DFT results

According to r²SCAN, monoclinic LaMoO4Br (Pc, #7) has a nearest-neighbour Mo–O distance of 1.75 Å, a nearest-neighbour La–O distance of 2.46 Å and a nearest-neighbour La–Br distance of 3.16 Å. According to r²SCAN, tetragonal La3TiIn12 (P4/mmm, #123) has an In–In nearest-neighbor distance of 3.10 Å, a nearest-neighbour Ti–In distance of 3.10 Å and a nearest-neighbour La–In distance of 3.32 Å. According to r²SCAN, rhombohedral Ag2Ga4Al (R-3m, #166) has a nearest-neighbour Ga–Al distance of 2.71 Å, a Ga–Ga nearest-neighbor distance of 2.72 Å and a nearest-neighbour Ag–Ga distance of 2.77 Å. According to r²SCAN, orthorhombic MgGa3Al2 (Cmmm, #65) has a nearest-neighbour Ga–Al distance of 2.78 Å and a nearest-neighbour Mg–Ga distance of 2.86 Å. According to r²SCAN, rhombohedral Sc4AgZn2Ga (R-3m, #166) has a nearest-neighbour Sc–Ga distance of 2.87 Å, a nearest-neighbour Sc–Zn distance of 2.88 Å and a nearest-neighbour Sc–Ag distance of 2.92 Å. At the r²SCAN level, tetragonal CoAuSn4 (P4/mmm, #123) shows a nearest-neighbour Co–Sn distance of 2.72 Å and a nearest-neighbour Au–Sn distance of 2.87 Å. According to r²SCAN+rVV10, orthorhombic Bi3AsS6 (Cmc21, #36) has a nearest-neighbour As–S distance of 2.28 Å and a nearest-neighbour Bi–S distance of 2.63 Å. According to r²SCAN+rVV10, monoclinic C8H3BrS3 (P21/c, #14) has a nearest-neighbour C–H distance of 1.08 Å, a C–C nearest-neighbor distance of 1.36 Å, a nearest-neighbour C–S distance of 1.71 Å and a nearest-neighbour C–Br distance of 1.89 Å. At the r²SCAN level, orthorhombic Sm2ReC2 (Pnma, #62) shows a nearest-neighbour Re–C distance of 1.90 Å and a nearest-neighbour Sm–C distance of 2.55 Å. According to r²SCAN, Zr3Au2Ga4 (C2/m) has a Ga–Ga nearest-neighbor distance of 2.50 Å, a nearest-neighbour Au–Ga distance of 2.52 Å and a nearest-neighbour Zr–Ga distance of 2.88 Å. According to r²SCAN+rVV10, triclinic C15H17ClN2 (P-1, #2) has a nearest-neighbour C–H distance of 1.08 Å, a nearest-neighbour C–N distance of 1.16 Å, a C–C nearest-neighbor distance of 1.38 Å and a nearest-neighbour C–Cl distance of 1.81 Å. According to r²SCAN+rVV10, Au5Bi6 (C2/m) has an Au–Au nearest-neighbor distance of 2.78 Å and a nearest-neighbour Au–Bi distance of 2.87 Å. According to r²SCAN+U, monoclinic Cu3GaF8 (P21, #4) has a nearest-neighbour Ga–F distance of 1.86 Å and a nearest-neighbour Cu–F distance of 1.91 Å. According to r²SCAN+U, Na3NiSn3O8 (R-3m) has a nearest-neighbour Sn–O distance of 2.11 Å, a nearest-neighbour Ni–O distance of 2.12 Å and a nearest-neighbour Na–O distance of 2.42 Å. At the r²SCAN+rVV10 level, monoclinic Na2LiBr3 (C2/m, #12) shows a nearest-neighbour Li–Br distance of 2.78 Å and a nearest-neighbour Na–Br distance of 2.86 Å. At the r²SCAN level, Sc6RuCu5 (Cmmm) shows a nearest-neighbour Sc–Cu distance of 2.74 Å and a nearest-neighbour Sc–Ru distance of 2.77 Å. At the r²SCAN level, Nb3InSn (P21/m) shows a Nb–Nb nearest-neighbor distance of 2.85 Å, a nearest-neighbour Nb–Sn distance of 2.93 Å and a nearest-neighbour Nb–In distance of 2.95 Å. According to r²SCAN, CrRh6Pd (P4/mmm) has a nearest-neighbour Cr–Rh distance of 2.66 Å, a Rh–Rh nearest-neighbor distance of 2.66 Å and a nearest-neighbour Rh–Pd distance of 2.69 Å. According to r²SCAN, orthorhombic LaIr5Si2 (Immm, #71) has a nearest-neighbour Ir–Si distance of 2.33 Å and a nearest-neighbour La–Si distance of 3.18 Å. According to r²SCAN, monoclinic Na3Mg2P5O16 (P2/c, #13) has a nearest-neighbour P–O distance of 1.49 Å, a nearest-neighbour Mg–O distance of 2.03 Å and a nearest-neighbour Na–O distance of 2.32 Å. At the r²SCAN level, CeCo9Ga4 (I4/mcm) shows a Co–Co nearest-neighbor distance of 2.34 Å, a nearest-neighbour Co–Ga distance of 2.41 Å and a nearest-neighbour Ce–Ga distance of 3.27 Å. According to r²SCAN+U, K2BiPuO6 (Fm-3m) has a nearest-neighbour Pu–O distance of 2.01 Å, a nearest-neighbour Bi–O distance of 2.29 Å and a nearest-neighbour K–O distance of 3.04 Å. At the r²SCAN+rVV10 level, Na2TlNbSe4 (Fmm2) shows a nearest-neighbour Nb–Se distance of 2.40 Å, a nearest-neighbour Na–Se distance of 2.93 Å and a nearest-neighbour Tl–Se distance of 3.17 Å. According to r²SCAN, tetragonal Cu2NiAl (P4/mmm, #123) has a Cu–Cu nearest-neighbor distance of 2.50 Å and a nearest-neighbour Ni–Al distance of 2.50 Å. At the r²SCAN level, monoclinic FrNp3O9 (P2/m, #10) shows a nearest-neighbour Np–O distance of 1.91 Å and a nearest-neighbour Fr–O distance of 3.54 Å. According to r²SCAN+rVV10, trigonal LaY2Te3 (P-3m1, #164) has a nearest-neighbour Y–Te distance of 3.06 Å and a nearest-neighbour La–Te distance of 3.22 Å. At the r²SCAN level, BaNiGa6 (P4/mmm) shows a nearest-neighbour Ni–Ga distance of 2.52 Å, a Ga–Ga nearest-neighbor distance of 2.56 Å and a nearest-neighbour Ba–Ga distance of 3.34 Å. At the r²SCAN level, orthorhombic ScMn6Sn4Ge2 (Amm2, #38) shows a nearest-neighbour Mn–Ge distance of 2.57 Å, a nearest-neighbour Mn–Sn distance of 2.77 Å and a nearest-neighbour Sc–Sn distance of 2.89 Å. According to r²SCAN, monoclinic Sr2NpPuO6 (P21/c, #14) has a nearest-neighbour Np–O distance of 2.23 Å, a nearest-neighbour Pu–O distance of 2.24 Å and a nearest-neighbour Sr–O distance of 2.50 Å. According to r²SCAN+rVV10, rhombohedral K2CdSnBr6 (R3, #146) has a nearest-neighbour Cd–Br distance of 2.75 Å, a nearest-neighbour Sn–Br distance of 2.91 Å and a nearest-neighbour K–Br distance of 3.24 Å. At the r²SCAN level, orthorhombic Ba2PtSn3 (Fmmm, #69) shows a nearest-neighbour Pt–Sn distance of 2.61 Å and a nearest-neighbour Ba–Sn distance of 3.68 Å. At the r²SCAN level, orthorhombic Ba2RuO3 (Immm, #71) shows a nearest-neighbour Ru–O distance of 1.96 Å and a nearest-neighbour Ba–O distance of 2.68 Å.